Simulation summary

We ran DFT (LDA) on Ni2Se (Cmcm) (-2% [001] uniaxial strain) and found that its density of states within about 0.2 eV of the Fermi level is 1.109 states/eV per atom.